DFT results

hybrid DFT (HSE06) run on Zn3Au2Sr2Si3 (space group C2, #5) finished: computed energy band gap = 0.00 eV
DFT (PBEsol) run on ZrScGe (space group P4/nmm, #129) finished: cell volume per atom = 20.2 Å³ per atom